DFT results

Zn$_2$Cu (Fd$\bar{3}$m, cubic) by DFT (PBE) => density ρ 7.682 g/cc, mean nearest-neighbor separation 2.599 Å, unit cell dimension a 6.952 Å, average distance from the Zn site to its 6 nearest neighbors 2.458 Å [observed: Zn2Cu (danbaite, cubic): density = 7.36 g/cm³ (calculated from cell, X-ray)]
MoWTi2O8 (Cm) by PET-MAD-S 1.6 (machine-learned potential) => cell volume per atom 12 Å³/atom
H$_{12}$CuSnN$_2$O$_6$ (P$\bar{1}$, triclinic), +3% biaxial strain in the (100) plane, other dimensions held by r²SCAN+D3(BJ) => magnetic moment per atom 0.0 μB per atom
SnSSe (Cm, monoclinic), +0.8% biaxial strain in the (001) plane by HSE06@PBE => theoretical E$_g$^dir 1.636 eV
BiSbTe$_3$, sheet by PBE0@PBE => theoretical E$_g$^dir 2.000 eV
rhombohedral LiNbO$_3$ (R3c, rhombohedral), started as Cc by DFT (PBE) (remark: doubtful: it includes the strain energy of another functional's geometry) => energy relative to the R$\bar{3}$ phase -15.91 meV/atom
WN$_2$ (P$\bar{6}$m2, hexagonal), +2% uniaxial strain along [1-100] by HSE06 hybrid DFT => theoretical E$_g$^dir 1.955 eV
RuCoRh (P3m1, trigonal) by MACE-MPA-0 (machine-learned potential) => B$_0$ 266 GPa
Ba2BiTaO6 (R-3), +2.4% biaxial strain in the (10-10) plane, other dimensions held by PET-OMAD-S+D3(BJ) (machine-learned potential) (remark: doubtful: the cells may differ in a second way, such as a distortion that only some of them made, so their differences needn't come from the stated change) => elastic strain energy 14.21 meV/atom, average in-plane stress (tensile positive) 6.141 GPa
KNbO$_3$ (P4mm, tetragonal), +2% uniaxial strain along [100] by PET-OMat-S (machine-learned potential) => elastic strain energy 4.104 meV/atom, longitudinal stress in uniaxial tension (+) or compression (−) 4.983 GPa
Ga4Al4N7Sb (Cm) by DFT (PBEsol) => average DOS within approximately ±0.4 eV of the Fermi level 0.086 states/eV per atom
ZnSnO$_2$ (Pm, monoclinic) by DFT (PBEsol) (remark: without LO-TO splitting) => highest Γ-point phonon frequency 493 cm⁻¹
In$_2$GaAl$_2$P$_5$ (Cm, monoclinic) by SCAN => theoretical E$_g$^dir 2.103 eV
Mo$_6$SbS$_8$ (R$\bar{3}$, rhombohedral) by GFN1-xTB (tight binding) => average DOS within approximately ±0.4 eV of the Fermi level 0.520 states/eV per atom
YbC6 (P63/mmc), -0.75% biaxial strain in the (0001) plane by PET-OMat-S (machine-learned potential) => cell volume per atom 10 Å³/atom
CoPdNi$_2$Ge$_4$ (Pm, monoclinic), +1.5% uniaxial strain along [100] by DFT (PBEsol) => unit cell dimension a 5.552 Å, b-axis lattice constant 3.322 Å, unit-cell parameter c 5.930 Å, density ρ 8.703 g/cc, mean nearest-neighbor separation 2.350 Å, minimum distance from Pd to its nearest neighbors 2.412 Å
HfNbTi2O8 (Cmm2), at 2.5 GPa by DFT (PBEsol) => maximum site-projected spin moment 0.255 Bohr magnetons
ZrWC$_2$ (P4/mmm, tetragonal) by DFT-LDA => cell volume per atom 11 Å³/atom
zinc-blende ZnO, +3% uniaxial strain along [111], other dimensions held by HSE06@PBE => theoretical band-gap energy 2.3 eV [observed: unstrained ZnO (zinc blende, F-43m): band gap = 3.27 eV]
Tl$_2$TeCl$_6$ (Fm$\bar{3}$m, cubic), +1% uniaxial strain along [001] by PET-MAD-S 1.6 (machine-learned potential) => elastic strain energy 0.149 meV/atom, longitudinal stress in uniaxial tension (+) or compression (−) 0.170 GPa
Cu$_3$S$_2$Se (P3m1, trigonal), at 3 GPa by DFT (PBE) => theoretical band-gap energy 0.0 eV
RuIr$_2$NbO$_8$ (Imm2, orthorhombic) by DFT-LDA => cell volume per atom 11 Å³/atom
Lu$_2$CdSe$_4$ (Fd$\bar{3}$m, cubic), +0.5% biaxial strain in the (110) plane by DFT (PBEsol) => density ρ 6.854 g/cc, mean nearest-neighbor separation 2.679 Å, minimum distance from Lu to its nearest neighbors 2.778 Å, maximum first-shell bond length around lutetium 2.782 Å, strain perpendicular to the (110) plane -0.495 % [observed: unstrained Lu2CdSe4 (spinel, Fd-3m): density = 6.76 g/cm³ (X-ray density)]
Fe$_7$Co (Cmmm, orthorhombic) by EAM (force field) => cell volume per atom 12 Å³/atom
PtNiAlAs (Pmn21) by DFT (PBE) => cell volume per atom 15 Å³/atom
InGaSb$_2$ (P3m1, trigonal), +2% biaxial strain in the (0001) plane, other dimensions held by CHGNet 0.3.0 (machine-learned potential) (remark: without LO-TO splitting) => highest Γ-point phonon frequency 157 cm⁻¹
MnFeNi$_6$ (Fm$\bar{3}$m, cubic), -2.25% biaxial strain in the (001) plane by MACE-MPA-0 (machine-learned potential) => cell volume per atom 11 Å³/atom
AuSbTe$_2$O$_8$ (P2, monoclinic), on the lattice of AuSbW2O8 by HSE06@PBE (remark: doubtful: the step to a band edge, which was taken from another method's bands, may not hold here) => theoretical band-gap energy 0.9 eV
Sr2CaMn2O7 (Cmcm) by PBE+U => magnetic moment per atom 0.0 μB per atom
WNbO$_4$ (Cmmm, orthorhombic) by r2SCAN meta-GGA => average DOS within approximately ±0.2 eV of the Fermi level 0.467 states/eV per atom
GaAlN$_2$ (P3m1, trigonal), -1.5% biaxial strain in the (0001) plane by HSE06@PBE => theoretical E$_g$^dir 3.794 eV
In2Ga2NAs3 (Pm), -0.5% biaxial strain in the (100) plane by DFT (PBEsol) => theoretical band-gap energy 0.0 eV